Calculated properties

| crystal | case | theory | ground-state Bader charge of Ru [e] | final-state partial charge on Ru from Bader analysis, including the charge of the core hole [e] | max–min spread in initial-state Ru 3d5/2 chemical shifts among like atoms [eV] |
|---|---|---|---|---|---|
| adsorbate-free Ru (0001) facet | surface Ru atom (bonded to 9 Ru, and to O of the adsorbate; 0.1 Å above the adsorbate-free surface's top heavy atom; one of 3 alike) beside intact adsorbed Hf(OtBu)4, coverage 0.63 per nm² | r²SCAN on r²SCAN+rVV10 geometries | 0.15 | -0.14 | 0.06 |